r²SCAN+rVV10 gives monoclinic SrLa5P6 in C2/m, no. 12 a plasma frequency ωp of 2.43 eV, a root-mean-square Fermi velocity of 3.06 ×10⁵ m/s, a resistivity–mean free path product (ρλ) of 28.2 ×10⁻¹⁶ Ω m², a min. plasma freq. of 2.34 eV, a largest principal plasma frequency of 2.57 eV and a product of bulk resistivity and mean free path (ρ0λ) along the optimal axis of 24.9 ×10⁻¹⁶ Ω m². DFT (r2SCAN) gives orthorhombic CuGe3P4 in Pmn21, no. 31 a D(EF) of 0.13 per eV per atom.